First-principles data

Calculations on K/Ta co-substituted Sr$_4$Ti$_3$O$_{10}$ (Ruddlesden-Popper phase, 1 K replacing Sr and 1 Ta replacing Ti in 2 f.u.) (lowest arrangement found, stress-free, space group C2, the ideal Ruddlesden-Popper cell's axes a ≤ b, single domain at 0 K and fixed strain) with DFT (LDA) (remark: the same calculation in r2SCAN+rVV10 missed its lab check) yield a Tr(ε$_{static}$)/3 of 69.3, a static k-value in the a direction of 91.5, a static dielectric tensor component ε$_{bb}$ of 93.3 and a static dielectric tensor component ε$_{cc}$ of 23.1.

Calculations on R3m-phase InGaZnO$_4$ doped on the Zn site at V/(V + Zn) = 11.1 at.% (1.4×10²¹ V atoms/cm³) (crystal with Ga and Zn in separate layers, periodic array of neutral dopants, at the undoped r2SCAN lattice, no spin-orbit coupling) with LAK on r²SCAN geometries (remark: the same calculation in HSE06 missed its lab check) yield a calculated change in E$_g$ with doping (host-like valence edge to host-like conduction edge) of 0.199 eV.

With r²SCAN+rVV10, we obtain for AlN in the wurtzite structure with 12.5% Mg and 12.5% Hf cation substitution and sequential dopant filling of adjacent basal planes (stress-free, Al36Mg6Hf6N48 cell, uniform polarization reversal through the layered hexagonal structure) (remark: not checked against measurements) a ferroelectric switching barrier of 169.2 meV per formula unit, a reaction energy of polarization switching, E$_{final}$ − E$_{initial}$, without dopant rearrangement of 0.0 meV per formula unit and a spontaneous polarization P$_s$ (half the switched charge along c) of 127.5 μC cm⁻².

With PBEsol ΔSCF on r²SCAN+rVV10 geometries, we obtain for a surface Mo atom (bonded to H and 10 Mo, and to Al of the adsorbate; level with the adsorbate-free surface's top heavy atom) beside intact adsorbed AlHMe2 on uncovered (110) face of molybdenum (coverage 0.89 per nm²) (remark: its lab check passed, but had no case like this; partly dissociated, with a bond stretched by over 18%; at best metastable, as a reacted form is lower) a BE(Mo 3d5/2) relative to the Fermi edge with single-line experimental calibration of 227.59 eV and a Mo 3d5/2 relative binding energy (substrate line set to zero) of -0.31 eV.

With ωB97M-V//r²SCAN+rVV10, we obtain for the reaction ScBr2* + F* + HBr(g) → ScBr3* + HF(g) at a top Sc atom (originally bonded to 6 F) on ScF$_3$(100) surface at a six-coordinate site (1.62 nm² cell) (remark: not checked against measurements; a state may be metastable) an energy change on ligand uptake of 0.67 eV.

With rev-vdW-DF2, we obtain for solid W(C$_5$H4tBu)2Cl$_2$ (molecular crystal, space group P21, hypothetical packing copied from the Mo analogue) a crystal density of 1.908 g/cm³, a unique-axis lattice constant of 10.434 Å and a frequency of the lowest optical mode at the Γ point of 25 cm^-1.

Calculations on an ordered monolayer of the thiol C6H6S (R-SH → RS* + ½ H2, R = phenyl) on clean Nb(110) single-crystal surface (3.72 molecules per nm², 2 per cell) with optB88-vdW on rev-vdW-DF2 geometries (remark: not checked against measurements; a ring has leant over, and binds through its carbons) yield a grafting energy per molecule from the vapour onto the ungrafted surface (favourable when negative) of -3.25 eV.

Calculations on the gas-phase dissociative electron attachment e⁻ + Co(CO)2(NO)(NCMe) → Co(CO)(NO)(NCMe)⁻ (rearranged) + CO (NCMe: acetonitrile) with PBE0-D3(BJ)//ωB97X-D3(BJ) (remark: not checked against measurements; the double hybrid and the other functionals disagree) yield a thermochemical threshold at 0 K of 0.21 eV.

With LAK on r²SCAN geometries, we obtain for amorphous In-Ga-Zn-O (In:Ga:Zn = 10:1:1) (defect-free) (remark: such values missed their lab check; a learned potential made the glass) an average magnitude of the ¹⁷O quadrupole coupling constant C_Q (mean of 7 melt-quenched structures) of 2.89 MHz, a mean absolute ¹⁷O quadrupolar coupling constant C_Q (minimum of 7 quenched samples) of 2.76 MHz, a largest site-averaged ¹⁷O C_Q magnitude among 7 quenched models of 3.09 MHz, a 1σ configurational spread of the mean ¹⁷O quadrupole coupling magnitude C_Q among 7 quenched configurations of 0.11 MHz, a mean magnitude of the ⁶⁷Zn nuclear quadrupole coupling constant C_Q, averaged over 7 quenched samples of 22.0 MHz and a mean size of the quadrupole coupling C_Q of ⁶⁷Zn, lowest of 7 quenched samples of 16.2 MHz.

Calculations on one He atom in a-GeO$_2$ (at one cell's lowest site, centred 3.21 Å from the nearest atom of the undisturbed glass, closest contact He to O 3.21 Å, at rest) with r²SCAN+rVV10 (remark: a learned potential made the glass) yield a q$_{Bader}$(He) of -0.01 e, a displacement of the most displaced atom of the amorphous host of 0.02 Å and a deformation energy of the glass of 0.00 eV.

Calculations on a Li atom occupying a Ta lattice site (LiTa) in Ta$_5$N$_6$ (P6$_3$/mcm) (the lowest of the inequivalent sites) with DFT-r2SCAN yield a Li Bader charge of 0.89 e, a Li magnetic moment of 0 μB, a defect relaxation volume of -2.9 Å3 and a minimum Li-N distance of 2.15 Å.

With ωB97M-V/SMD//B3LYP-D4, we obtain for Si–Ge bond cleavage in SiH$_3$-GeH$_3$ (a cluster model of SiGe) by aqueous F⁻ in the presence of NH$_4$⁺ (3 further explicit waters, etchant at 1 mol/L, its parts already together, associative path) (remark: this method missed its lab check; the change with temperature is unreliable; ωB97M-V's barriers for Ge and SiGe are far above those from measured etch rates) a largest free energy barrier at 80 °C measured from the reactants or any preceding minimum of 82.7 kJ/mol and a decadic logarithm of the Eyring–Polanyi rate per bond in s⁻¹ at 80 °C with the pre-formed etchant complex at 1 mol dm⁻³ of 0.6.